- SiH2I_ad on the NiSi(111) facet terminated by both Ni and Si in the presence of 7.8 preadsorbed nickel atoms per nm², slab cell with a surface area of 1.16 nm²: rev-vdW-DF2 (remark: a bond is so stretched that an adsorbate may be little more than its pieces) shortest Si–Ni bond length between adsorbate and surface 2.20 Å, shortest I–Ni bond length between adsorbate and surface 2.51 Å, internal Si-H bond length of the adsorbate 1.50 Å